First-principles data

gallium(III) nitride, antimony replacing nitrogen, charge +1, spin 1/2, about C1 symmetry, nucleus: Ga with 4 N at 1.92 to 1.96 Å, 5.01 Å from the atom with the most spin by PBEsol on HSE06 geometries (remark: the isotropic part lacks core polarization) => isotropic hyperfine parameter a(⁶⁹Ga) 19.9 MHz, ⁶⁹Ga anisotropic hyperfine parameter b (A∥ = a + 2b) 4.43 MHz